Computed values

α-cristobalite SiO2(101) with 4.9 single silanols per nm², reaction O-H* + SiMe3(NMe2) → O-SiMe3* + HNMe2 (first ligand exchange), 1.63 nm² cell
functional: ωB97M-V//r2SCAN+rVV10
remark: not checked against measurements
adsorption energy before reaction (negative if bound): -0.98 eV
reaction energy (from the separated reactants to the separated products): -1.00 eV
reaction energy (from the separated reactants to the adsorbed products, before desorption): -1.75 eV
desorption energy of the gaseous product: 0.76 eV

(2×1)-reconstructed Si(100) carrying one H on every dimer atom, etch step (*O)(*Si)(*SiH)SiF + HF(g) → (*O)(*SiH)SiF2 + *SiH (HF breaking the Si-Si back bond; O inserted in one of its back bonds), 1.18 nm² cell
functional: ωB97M-V//r2SCAN+rVV10
remark: not checked against measurements
adsorption energy before reaction (negative if bound): -0.39 eV
reaction energy (from the separated reactants to the product): -1.58 eV